hybrid DFT (HSE06) run on Ge₃PO₄F₃ [P1], neutral O monovacancy (V_{O}) (site 2 of 4), supercell size: 33 atoms finished: calculated largest energy gap near the Fermi level = 4.561 eV, calculated E_LUMO − E_HOMO = 4.561 eV